[HSE06] ferroelectric orthorhombic hafnia, (Si_Hf–Y_Hf) defect complex: complex binding energy (Si_Hf^• + Y_Hf′ -> (Si_Hf–Y_Hf)^×, positive means attraction) = 0.42 eV, complex binding energy (Si_Hf^× + Y_Hf′ -> (Si_Hf–Y_Hf)′, positive means attraction) = 0.35 eV, complex binding energy (Si_Hf′′ + Y_Hf′ -> (Si_Hf–Y_Hf)′′′, positive means attraction) = -0.08 eV
[r2SCAN] monoclinic zirconium dioxide in #14, (Sr_Zr–F_i) defect complex (remark: Sr_Zr–F_i(0) can rearrange into a lower defect; the host may rearrange around Sr_Zr–F_i(0); Sr_Zr–F_i can rearrange into a lower defect; the host may rearrange around Sr_Zr(0); the host may rearrange around F_i(0); F_i can rearrange into a lower defect): complex binding energy (Sr_Zr^× + F_i^× -> (Sr_Zr–F_i)^×, positive means attraction) = 1.66 eV
[HSE06] α-quartz silica in #154, (C_O–Mg_Si) defect complex (remark: C_O–Mg_Si(-3) may not be converged): complex binding energy (C_O′ + Mg_Si′′ -> (C_O–Mg_Si)′′′, positive means attraction) = -1.92 eV
[PBE0] ordered Hf0.5Zr0.5O2 in #7, (La_Hf–Y_Zr) defect complex, ordered arrangement of the alloy atoms (remark: the host may rearrange around La_Hf–Y_Zr(+2); the host may rearrange around La_Hf(+1); the host may rearrange around Y_Zr(+1)): complex binding energy (La_Hf^• + Y_Zr^• -> (La_Hf–Y_Zr)^••, positive means attraction) = 0.71 eV